Computed values

SevenNet-0 (machine-learned potential) run on WGe2 (I4/mmm) finished: volume = 15.5 Å³ per atom
MACE-MPA-0 (machine-learned potential) run on CaHfN₂O₈ (P-3) finished: formation energy = -1.40 eV per atom
GW (G₀W₀@r²SCAN) run on RuO₄ (C2/c), P = 2 GPa finished: calculated band gap = 5.07 eV
PET-OMat-S+D3(BJ) (machine-learned potential) run on MgCdZn2Se2S2 (Cm) (remark: without LO-TO splitting) finished: highest zone-center phonon = 357 cm⁻¹
r²SCAN+rVV10 run on TaW₃Cu₂ (Cmmm) finished: volume = 14.8 Å³ per atom
PBEsol run on Ti₂HfIr₂CoAl₂ (P-4m2) (remark: without LO-TO splitting) finished: highest zone-center phonon = 365 cm⁻¹
evGW0@r²SCAN run on SrZrN₂ (R-3m) finished: calculated band gap = 0.84 eV
PBEsol run on WNi₂ (Cmcm), (001) in-plane biaxial strain of +1% finished: volume = 12.2 Å³ per atom
r²SCAN run on ordered Hf₀.₅Ti₀.₅O₂ (Pm), with the lattice vectors of HfZrO₄ (remark: doubtful) finished: electron effective mass = 2.29 electron masses
HSE06 run on Cs3RhCl6 (R-3) finished: density = 3.427 g/cm³, mean distance to the nearest neighbour = 2.692 Å, lattice constant a = 8.058 Å, lattice constant c = 18.46 Å, mean distance from the Cl site to its first shell of neighbours = 2.349 Å
HISS run on ordered Mg₀.₂Cd₀.₄Zn₀.₄O (Cm) finished: electron effective mass = 0.30 electron masses
PBEsol+DMFT run on Ni3Au4 (I4/mmm) finished: largest lasting moment of a d shell in the paramagnet = 0.373 μB, largest instantaneous moment of a d shell = 1.022 μB, mass enhancement of the quasiparticles = 2.436
HSE06 run on PbHg₂ZnS₄ (R3m) finished: volume = 26.4 Å³ per atom
PET-OMat-S+D3(BJ) (machine-learned potential) run on C₇H₆ClNO₄S (P-1), [001] axis strained uniaxially by -0.5% finished: energy relative to the unstrained cell = -0.006 meV/atom, uniaxial stress, positive in tension = -0.036 GPa
LDA run on PbSn₂HgTe₄ (Imma), Imma-type order, 62% pairs of dissimilar atoms finished: density of states within about 0.4 eV of the Fermi level = 0.312 states/eV per atom
vdW-DF2 run on Ga4TiO8 (C2/m), at 6 GPa finished: calculated smallest direct gap = 2.648 eV